Computed values

PBE run on LuTaO4 (lutetium tantalate) (P2/c) finished: avg. NN distance at the Lu site (8 neighbors) = 2.434 Å